{"formula": "a free-standing (100) film of 6 cation layers cut from non-polar orthorhombic (Pbcn) Hf0.5Zr0.5O2", "case": "indexed on a 4.9 × 5.7 × 5.2 Å cell, Hf and Zr in alternate planes, at +3% biaxial strain, bare", "xc": "r2SCAN+rVV10", "remark": "not checked against measurements", "mean cation Bader charge in cation layer 1 (counted from the surface, mean of both faces) [e]": 2.56, "mean cation Bader charge in cation layer 2 (counted from the surface, mean of both faces) [e]": 2.68, "mean cation Bader charge in cation layer 3 (counted from the surface, mean of both faces) [e]": 2.68}